First-principles data

DFT-PBEsol gives AlAs$_{5}$Ga$_{3}$In$_{2}$Sb (space group Cm) a formation energy of -0.21 eV/atom. rVV10 gives a sheet of Zn2PBr (space group R3m) (1 layer) a calculated smallest direct gap of 0.258 eV. DFT-r2SCAN predicts that the NiRuSi$_{4}$ (101) surface (space group P4/mmm) (thickness t = 12.8 Å) has a density of states within about 0.2 eV of the Fermi level of 0.317 states/eV per atom. DFT-PBE gives a neutral Fe vacancy defect in BaFe$_{2}$HfSi$_{2}$ (space group P4mm) (24 atoms per supercell) a mean outward shift of the defect site's first shell of neighbours of -0.061 Å and a largest shift of a host atom of 0.321 Å. WC predicts that a neutral interstitial O atom in B$_{4}$TaZr (space group P6/mmm) (24-atom supercell, elemental reference states) (remark: doubtful: it includes the strain energy of another functional's geometry) has a formation energy of 1.80 eV. DFT (LDA) gives the O$_{3}$SiZn (100) surface (space group C2/m) (thickness t = 5.9 Å) a surface energy of 0.13 J/m2. DFT-PBE gives H$_{4}$LaSc (space group R-3m) a volume of 12.0 Å³/atom. DFT-PBEsol predicts that the InY$_{2}$ (10-10) surface (space group P6$_{3}$/mmc) (thickness t = 4.6 Å) has a surface energy of 1.22 J/m2. DFT (LDA) gives Al$_{2}$CoCu (space group Cmme) a density of states within about 0.2 eV of the Fermi level of 0.119 states/eV per atom. DFT (LDA) gives the Fe$_{2}$Si (10-10) surface (space group P-3m1) (thickness t = 13.6 Å) a density of states within about 0.2 eV of the Fermi level of 0.775 states/eV per atom, a spin polarisation near the Fermi level of 0.10 % and a largest spin moment on one atom of 2.545 μB. PBE+D3 predicts that a sheet of InSb3Te6 (space group Cm) (2 layers) (remark: doubtful) has an ionization potential of 4.55 eV. PET-OMat-S (machine-learned potential) predicts that As$_{2}$GaIn$_{4}$Sb$_{3}$ (space group R3m) (remark: without LO-TO splitting) has a highest zone-center phonon of 203 cm-1. PBE+U gives the (110) face of O$_{2}$Ti (anatase) (thickness t = 4.0 Å) (remark: doubtful: it includes the strain energy of another functional's geometry) a surface energy of 1.57 J/m2. As measured, O2Ti (anatase, I41/amd) has a mean surface energy of 0.74 J/m² (anhydrous surface). DFT-PBEsol predicts that Ba$_{2}$O$_{6}$SnZr (space group Fm-3m) has a bulk modulus of 159 GPa. DFT-PBEsol predicts that a neutral In vacancy defect in Al$_{2}$GaInN$_{4}$ (space group P-42m) (32-atom supercell, elemental reference states) has a formation energy of 6.01 eV. PBE0 gives LiBaB3S6 (space group Cc) a calculated band gap of 4.61 eV. DFT-r2SCAN gives a neutral Te antisite on the Sn site in S$_{2}$SeSnTeW (space group P3m1) (24-atom supercell, elemental reference states) (remark: doubtful: it includes the strain energy of another functional's geometry) a formation energy of 1.29 eV. HSEsol gives AgCrSTe (space group Cm) (remark: doubtful: so small a gap may close between the k-points) a calculated band gap of 0.08 eV. DFT (LDA) predicts that a neutral Se vacancy defect in Cd$_{2}$S$_{2}$SeZn (space group I-4m2) (30-atom supercell, elemental reference states) has a formation energy of 2.27 eV. HSEsol predicts that cubic Ag$_{2}$O (space group Pn-3m) has a calculated band gap of 1.18 eV. Experiment gives it a band gap of 1.4 eV. DFT-PBEsol gives Zr at the Nb position in Co$_{2}$NbNi (space group P4/mmm) (x_Zr = 12.5%) a lattice constant a of 3.649 Å, a lattice constant c of 3.524 Å, a mean distance from the doped site to its 12 nearest neighbours of 2.588 Å and a change in volume per atom of 0.823 %. DFT-PBEsol gives F substituting for O in NiO (space group R-3m) (1 in 14) a substitution energy of 0.45 eV. PET-OMat-S (machine-learned potential) predicts that Cl substituting for N (site 2 of 2) in TaNbN (space group P31m) (1 in 9) has a substitution energy of 4.96 eV. DFT (LDA) gives a (001)-oriented slab of Fe$_{3}$Ni$_{2}$ (approximately 13 Å in thickness, {100}-oriented in the parent tetragonal frame, cobalt in place of the outermost nickel) a density of states within about 0.2 eV of the Fermi level of 1.335 states/eV per atom, a spin polarisation near the Fermi level of -19.65 % and a largest spin moment on one atom of 2.347 μB. CHGNet 0.3.0+D3(BJ) (machine-learned potential) gives a two-dimensional crystal of GaInSe$_{2}$ (space group Pm) (2 ML) a cleavage energy of 0.39 J/m2. DFT-PBEsol gives the C54 Si$_{2}$Ti (001) surface (space group Fddd) (thickness t = 8.5 Å) (remark: doubtful: it includes the strain energy of another functional's geometry) a surface energy of 2.14 J/m2. DFT-PBEsol predicts that B20 MnSi has a lattice constant a of 4.471 Å, a density of 6.171 g/cm³, a mean distance to the nearest neighbour of 2.259 Å and a shortest distance between two atoms of 2.259 Å. Experimentally, it has a = 4.559 Å (B20, polycrystal, XRD Rietveld refinement) and a density of 5.9 g/cm³ (given as specific gravity). DFT (LDA) gives In at the Ge position (next to 6 Te) in Ge$_{2}$SeSnTe$_{2}$ (space group P3m1) (1/8 substitution) a substitution energy of -0.18 eV. DFT-PBE predicts that Sn at the In position in AlInS$_{4}$Zn (space group R3m) (1/4 substitution) (remark: doubtful: the moment doesn't fit the electron count, so bands are partly filled on this k-mesh) has a calculated widest gap near the Fermi level of 0.593 eV and a calculated gap between filled and empty levels of 0.000 eV. HSE06@PBE predicts that a sheet of 2H-SnS2 (space group P-3m1) (4 layers) has a calculated band gap of 2.20 eV. Experimentally, SnS2 (P-3m1) has a band gap of 2.27 eV (monolayer). DFT-r2SCAN predicts that Sn at the Si position in Co$_{2}$CrSi (space group Fm-3m) (1/8 substitution) (remark: doubtful: the average over energy may be far from the value at the Fermi level itself, and can even change the other way) has a spin polarisation near the Fermi level of 96.60 %. DFT-r2SCAN gives a two-dimensional crystal of MoSSe (space group P6$_{3}$mc) (4 ML) (remark: doubtful) a work function of 6.00 eV.